Calculated properties

Ni2YCa [P4/mmm]; PET-OMat-S (machine-learned potential); volume per atom: 20 Å³/atom
WTa5N6 [P-6]; PET-OMAD-S (machine-learned potential); formation energy from the elements: -1.2 eV per atom
TiZr3S8 [R-3m]; HSE06+D3(BJ); calculated E_g (direct): 1.313 eV
Sc3Se2S2 [C2/m]; r2SCAN+D3(BJ); electronic DOS in a window of about ±0.2 eV centered on the Fermi energy: 0.283 states/eV per atom
In3GaN4 [Pmn21]; GGA-PBEsol; formation energy from the elements: -0.1 eV per atom
Al4Cu [I4/mmm]; LDA; calculated band-gap energy: 0.0 eV
Ta2HfN [P4/nmm]; HSE; calculated band-gap energy: 0.0 eV
Pd2HfMg [Fm-3m]; optB88-vdW; lowest ω_opt(Γ) (< 0 if imaginary): 105.8 1/cm
AgNaF6 [R-3], uniaxial strain ε = -1% along [1-100]; M05-2X; calculated E_g (direct): 7.278 eV
Al3Ga5P8 [P3m1]; GGA-PBEsol; low-frequency dielectric constant: 12
BeLiAs [P4/nmm], +3% equibiaxial strain in (100), other strain components zero; GGA-PBEsol; strain energy: 10.75 meV/atom; average in-plane stress (σ_xx + σ_yy)/2 (tensile > 0): 3.876 GPa
AlGaInSb3 [Cc]; r²SCAN (remark: without LO-TO splitting); top zone-centre optical mode: 311 1/cm